HSE06 gives a complex of a Hf monovacancy and W on the Hf site in monoclinic HfO₂ in P2₁/c (charge -1, spin 1/2, about C1 symmetry, nucleus: Hf with 7 O at 2.04 to 2.24 Å, 2.22 Å from the atom with the most spin) (remark: this charge is never the stable one) a local spin population from Voronoi analysis of -0.009 electrons, an atomic p spin population ρp (PAW sphere) of -0.001 electrons and a d-projected spin magnetization within the atom's PAW sphere of -0.009 electrons.
HSE06 predicts that Ag on a lattice site in Ge (at the measured lattice, charge -2, spin 1/2, about Cs symmetry, nucleus: Ge with 3 Ge at 2.43 to 2.45 Å and 1 Ag at 2.48 Å, with the most spin) (remark: probably depends on the cell's size; sensitive to the k-mesh) has a local spin population from Voronoi analysis of 0.234 electrons, a local s-channel spin population (PAW-sphere projection) of 0.027 electrons and an atomic p spin population ρp (PAW sphere) of 0.120 electrons.
r²SCAN on HSE06 geometries predicts that Mg on Si's site next to vanadium (V, which isn't a vacancy) on Si's site in 4H-SiC in P63mc (4H polytype, charge -2, spin 1/2, on the quasi-cubic site of Si and the quasi-cubic site of Si, about C1 symmetry, nucleus: V with 4 C at 1.85 to 2.01 Å, part of the defect and with the most spin) has a local spin population from Voronoi analysis of 0.996 electrons.
r²SCAN on HSE06 geometries gives Al on Zr's site next to W on Hf's site in HfZrO4 in Pc (polar orthorhombic phase, Hf and Zr in alternate (001) planes, charge -1, spin 1, about C1 symmetry, nucleus: Hf with 7 O at 2.05 to 2.25 Å, 3.53 Å from the atom with the most spin) a local spin population from Voronoi analysis of 0.003 electrons.
HSE06 gives a complex of Ta on the Zr site and Al on the Zr site in monoclinic ZrO₂ (charge -1, spin 1/2, about C1 symmetry, nucleus: Ta with 7 O at 2.02 to 2.23 Å, part of the defect and with the most spin) a local spin population from Voronoi analysis of 0.602 electrons, a local s-channel spin population (PAW-sphere projection) of 0.072 electrons, an atomic p spin population ρp (PAW sphere) of 0.002 electrons, a d-projected spin magnetization within the atom's PAW sphere of 0.589 electrons and a Nf↑ − Nf↓ in the atom's PAW sphere of 0.001 electrons.
r²SCAN on HSE06 geometries predicts that Si on La's site next to Y on La's site in hexagonal La2O3 in P-3m1 (charge 0, spin 1/2, about Cs symmetry, nucleus: La with 7 O at 2.39 to 2.88 Å, 3.69 Å from the atom with the most spin, mean of 2 alike) (remark: this charge is never the stable one) has a local spin population from Voronoi analysis of 0.118 electrons.
r²SCAN on HSE06 geometries gives a complex of a Hf monovacancy and Ti on the Hf site in zircon-type HfSiO₄ (charge -1, spin 1/2, about C1 symmetry, nucleus: Si with 4 O at 1.61 to 1.69 Å, 1.69 Å from the atom with the most spin) (remark: this charge is never the stable one) a local spin population from Voronoi analysis of -0.008 electrons.
DD-PBE0 on HSE06 geometries gives Mn on the Ti site in rutile TiO₂ in P4₂/mnm (charge -2, spin 5/2, about D2h symmetry, nucleus: Mn with 6 O at 2.07 to 2.11 Å, part of the defect and with the most spin) a local spin population from Voronoi analysis of 4.416 electrons.
r²SCAN on HSE06 geometries predicts that a complex of F on the O site and F on the O site in cubic Y₂O₃ in Ia3̄ (charge +1, spin 1/2, about C1 symmetry, nucleus: F with 4 Y at 2.28 to 2.49 Å, part of the defect, 2.32 Å from the atom with the most spin) (remark: this charge is never the stable one) has a local spin population from Voronoi analysis of 0.091 electrons.
r²SCAN on HSE06 geometries predicts that a complex of Zn on the Sn site and Zn on the Sn site in rutile SnO₂ (charge -3, spin 1/2, about Cs symmetry, nucleus: Sn with 6 O at 2.00 to 2.10 Å, 2.1 Å from the atom with the most spin) has a local spin population from Voronoi analysis of -0.007 electrons.
r²SCAN on HSE06 geometries predicts that a complex of Pt on a lattice site and In on a lattice site in Si (charge 0, spin 1/2, about Cs symmetry, nucleus: Si with 1 Pt at 2.34 Å and 3 Si at 2.34 to 2.35 Å, with the most spin) has a local spin population from Voronoi analysis of 0.196 electrons.
DD-PBE0 on HSE06 geometries predicts that C on O's site next to Zn on Al's site in alpha-Al2O3 in R-3c (charge 0, spin 1/2, about C1 symmetry, nucleus: Al with 5 O at 1.80 to 2.03 Å and 1 C at 2.00 Å, 2.0 Å from the atom with the most spin) (remark: this charge is never the stable one) has a local spin population from Voronoi analysis of 0.027 electrons.
r²SCAN on HSE06 geometries gives a complex of Be on a lattice site and Be on a lattice site in C in Fd3̄m (charge 0, spin 1, about C3v symmetry, nucleus: C with 4 C at 1.54 Å, 2.45 Å from the atom with the most spin, mean of 6 alike) a local spin population from Voronoi analysis of 0.028 electrons.
r²SCAN on HSE06 geometries gives a complex of Sn on the Si site and Hf on the Si site in quartz (SiO₂) in P3₂21 (charge +1, spin 1/2, about C1 symmetry, nucleus: Si with 4 O at 1.60 to 1.62 Å, 4.67 Å from the atom with the most spin) a local spin population from Voronoi analysis of 0.000 electrons.